First-principles data

crystal, symmetry, functional, net magnetization [μB per atom]
MnNiCu₂, "I4̄m2, No. 119", r²SCAN, 1.1